Simulation summary

compound, case, functional, remark, reaction energy ΔE for taking up the ligand [eV]
"(0001) surface of fluorinated α-Al2O3, 10.2 F atoms/nm²", "reaction Al(hfac)2* + F* + Hhfac(g) → Al(hfac)3* + HF(g) at a top Al atom (originally bonded to 3 F and 3 O), after surface restructuring, in a cell of 1.37 nm²", rev-vdW-DF2//r2SCAN+rVV10, "not checked against measurements; a state may be metastable; crowded by its periodic images; the starting site has a lower form; the surface has many rebuilt forms, and lower ones may exist", 0.80